Calculated properties

* Ti5Cu3 in P4/mmm, neutral titanium vacancy defect (site 3 of 3), supercell size: 32 atoms: MS-B86bl density of states N(E) averaged over approximately EF ± 0.4 eV 1.067 states/eV per atom
* In2Al2P3Sb in R3m, As substituting for Sb, 1 in 4: r2SCAN density of states N(E) averaged over approximately EF ± 0.4 eV 0.037 states/eV per atom
* Co4CuAg5Al4 in P-1: MGGAC density of states N(E) averaged over approximately EF ± 0.4 eV 0.555 states/eV per atom
* Ti5Si2Bi in Fmmm, As substituting for Si, 1 in 8: LDA density of states N(E) averaged over approximately EF ± 0.4 eV 1.024 states/eV per atom
* Mg3ZrIr4 in P4/mmm: HSE06 density of states N(E) averaged over approximately EF ± 0.4 eV 0.283 states/eV per atom
* Cu2GeSeTe2 in Cm: r²SCAN+SOC density of states N(E) averaged over approximately EF ± 0.4 eV 0.250 states/eV per atom
* FeCoSi in P-62m, neutral iron-on-cobalt antisite, supercell size: 27 atoms: HSE06 density of states N(E) averaged over approximately EF ± 0.4 eV 0.205 states/eV per atom, near-EF spin polarization 8.84 %, net spin magnetic moment per cell 32.12 μ_B, max. atomic spin moment ms 2.850 μ_B
* SnPt15Al8 in Cm: OFR2 density of states N(E) averaged over approximately EF ± 0.4 eV 0.304 states/eV per atom
* Ag2SnSbTe4 in P2/m, neutral tin-on-antimony antisite, supercell size: 32 atoms: HSE06 density of states N(E) averaged over approximately EF ± 0.4 eV 0.247 states/eV per atom
* ordered Hf0.5Zr0.5WC2 in C2/m: HSE06 density of states N(E) averaged over approximately EF ± 0.4 eV 0.232 states/eV per atom
* Cr3Si-type Nb3Al, lithium substitutional on aluminum, dopant: Li, 25%: PBEsol density of states N(E) averaged over approximately EF ± 0.4 eV 1.261 states/eV per atom
* NbPt3 in I4/mmm, palladium substitutional on platinum (site 1 of 2), dopant: Pd, 16.7%: r²SCAN+SOC density of states N(E) averaged over approximately EF ± 0.4 eV 0.492 states/eV per atom